Crystal; Space group; System; Functional; Remark; Result
ordered AlSb0.5As0.5; P-421m, No. 113; 2/2 superlattice; r2SCAN+D4; -; average volume per atom 27 Å³ per atom
Ca4Mg3Cd; Im-3m; -; PBEsol+D3(BJ); -; computed Eg 0.0 eV
CoZnSn; Amm2, No. 38; -; DFT (r2SCAN); -; formation energy per atom 0.0 eV per atom
W2Rh4CuNi; P4/nmm, No. 129; 2/2 superlattice; PET-OMat-S (machine-learned potential); -; B0 260 GPa
ordered CdSe0.25Te0.75; R3m, No. 160; -; hybrid DFT (HSE06); -; "onset energy of strong light absorption (abs. coeff. 10/μm) 2.678 eV; reflectivity R(λ = 589 nm) 24.32 %; optical constant n at 589 nm 2.923; optical constant k at λ = 589 nm 0.242; optical constant n at 193 nm 1.799; optical constant k at λ = 193 nm 1.950"
MnPtNi6; P4/mmm, No. 123; 1/1 superlattice; OFR2; doubtful: it includes the strain energy of another functional's geometry; formation energy per atom -0.1 eV per atom
Hf2ZrGeN4O2; P4mm; 1 + 1 superlattice; hybrid DFT (HSE06); -; computed Eg 0.9 eV
MoNi; Pmma, No. 51; -; SevenNet-0 (machine-learned potential); -; Γ-point frequency of the computational cell's topmost phonon branch 214.9 cm-1